With r²SCAN, we obtain for Ca5Ge3F in I4/mcm a distance between the nearest calcium and fluorine atoms of 2.32 Å, a shortest Ge–Ge distance of 2.54 Å and a distance between the nearest calcium and germanium atoms of 3.08 Å.
Calculations on B4 Cr3 Mn1 in Pmm2 with r²SCAN yield a bulk modulus B0 of 270 GPa.